According to PBEsol, polar orthorhombic (Pca21) ZrO2 ((001) film at 0% biaxial strain, single domain, axis 1 the long one and 3 along the polarization as counted from fluorite) (remark: not checked against measurements) has a piezoelectric constant e33 of -1.57 C/m², a piezoelectric constant e31 of -1.57 C/m², a piezoelectric constant e32 of -1.80 C/m², a piezoelectric constant e15 of -0.26 C/m² and a piezoelectric constant e24 of 0.78 C/m².